First-principles data

At the r2SCAN+rVV10 level, (001)-oriented polar orthorhombic Hf0.5Zr0.5O2 (space group Pca2_1) between short-circuited nitrogen-terminated TiN(111) electrodes (8 cation planes thick, ordered alloy, rock-salt TiN strained to fit the film, abrupt single-domain model, polarization counted from cubic fluorite, with 1/2 H added for each outermost cation at its top interface, polarized toward the top interface, at the interface that the polarization points away from) (remark: not checked against measurements; an electrode reconstructed) shows an O(film)–Ti(electrode) contacts per unit interface area of 8.8 per nm², a minimum d(O–Ti) across the interface (film O, electrode Ti) of 1.94 Å, a mean interfacial bond length between film O and electrode Ti of 2.06 Å, a Hf(film)–Ti(electrode) contacts per unit interface area of 5.0 per nm², a minimum d(Hf–Ti) across the interface (film Hf, electrode Ti) of 3.10 Å and a mean interfacial bond length between film Hf and electrode Ti of 3.50 Å.